{"formula": "bixbyite In2O3", "sg": "Ia-3", "case": "Al on In's site next to C on O's site, in its lowest form at each charge", "xc": "HSE06", "remark": "not checked against measurements", "lowest (most negative or least positive) strain derivative of the formation energy among defect orientations, (001) biaxial tension, charge state +4, Fermi level at the valence band maximum [meV/%]": -235, "upper bound over defect orientations of the formation energy change per unit tensile biaxial strain in the (001) plane, charge +4, Fermi level at VBM [meV/%]": -44, "strain derivative of the defect formation energy for uniaxial stress along [110] (tensile strain positive), charge state +4, E_F at the VBM, minimum over defect orientations [meV/%]": -112, "max. dE_f/dε over orientations (uniaxial stress ∥ [110], tensile ε > 0, q = +4, E_F = E_VBM) [meV/%]": 29}
{"formula": "CH3 adsorbed on Si/Ti-terminated Ti5Si3(0001)", "case": "surface cell area 1.44 nm²", "xc": "optB88-vdW//rev-vdW-DF2", "remark": "not checked against measurements; the surface itself rearranges; its magnetic state may differ from rev-vdW-DF2's", "average adsorption energy per adsorbate at a coverage of 11.8 nm⁻² (negative if bound) [eV]": -1.48}
{"formula": "1.5% biaxially compressed SiO2/Si(001)", "case": "O atom (bonded to 2 Si at 1.63 to 1.69 Å with an angle of 117°; 3.3 Å from the defect's centre; 0.5 Å into the Si from the interface) at a Si dangling bond (backed by three Si, a model of the Pb1 centre) (charge 0; spin moment 1 μB; 1.0 Å into the Si from the interface) in a stack", "xc": "PBEsol ΔSCF on HSE06 geometries", "remark": "atoms' shifts narrowly missed their lab check; one small model of the interface", "initial-state O 1s binding energy shift relative to the same atom in the defect-free structure [eV]": 0.00, "core-hole screening contribution to the O 1s shift with respect to the same atom in the absence of the defect [eV]": -0.03}
{"formula": "H at the Cu/TaN coincidence phase boundary, (111) plane of Cu against the Ta-terminated (0001) plane of WC-type TaN", "case": "1 solute per 0.66 nm², 4:3 surface unit cell match, twist angle 30°, TaN strain -0.6% and -0.6%", "xc": "r2SCAN", "remark": "not checked against measurements; an idealized interface, with no sites tried inside the TaN; the host has moments that may be an artifact; the conductor would break within itself first", "surface segregation energy of an interstitial solute from bulk Cu onto the Cu fracture surface (< 0 when bound) [eV]": -0.77}
{"formula": "aqueous cleavage of the In-N bond of [In(OH)3-NH2]⁻ (a cluster model of InN in an alkali) by H2O2 (keeping its O-O bond)", "case": "3 extra explicit H2O, [etchant] = 1 M, incoming ligand coordinates to the metal first", "xc": "PBE0-D3(BJ)/SMD//B3LYP-D4", "remark": "this method missed its lab check; the metal has fewer neighbors than in many solids, so may react far more easily than its film; the metal may hold too few waters; ωB97M-V's barriers on metals are below measured ones", "overall free-energy barrier ΔG‡ (25 °C, largest climb from the reactants or any earlier minimum) [kJ mol⁻¹]": 34.0, "lg(k/s⁻¹) per bond from Eyring theory at 25 °C and c(etchant) = 1 mol/L": 6.8}
{"formula": "Si(100)-(2×1):NH2,H (one pair per dimer, NH2 confined to one side of the dimer row)", "case": "reaction aniline → NHPh* + H* (by N-H scission, opening one of the surface's Si-Si bonds), 10 Pa gas pressure, 1.18 nm² cell", "xc": "transition-state theory on r²SCAN+rVV10", "remark": "this method missed its lab check on sticking probabilities; the product can fall back, so it assumes a further step that takes 1 s; the saddle covers only part of the step", "log10(r_net / s⁻¹) per site at 150 °C, competing reactions neglected": -9.0, "log10(r_net / s⁻¹) per site at 250 °C, competing reactions neglected": -7.7, "log10(r_net / s⁻¹) per site at 350 °C, competing reactions neglected": -8.1, "log10(r_net / s⁻¹) per site at 450 °C, competing reactions neglected": -8.8}
{"formula": "the reaction SiH3SiH* → SiH3* + SiH* on Si-terminated tetragonal WSi2(112)", "xc": "rev-vdW-DF2", "remark": "not checked against measurements", "reaction energy for separately adsorbed reactants and products [eV]": -0.30}
{"formula": "clean Ir(111)", "case": "Si atom (in CH3Cl2Si; bonded to C and 2 Cl, and to Ir of the surface) of reacted SiMeCl3 (split into CH3Cl2Si (on Ir) and Cl (on Ir)), θ = 0.98 nm⁻²", "xc": "RPBE ΔSCF on r²SCAN+rVV10 geometries", "remark": "its lab check passed, but had no case like this; other products may be lower", "Si 2p3/2 core-electron binding energy (CEBE) from E_F on a scale anchored to one measured line [eV]": 100.69}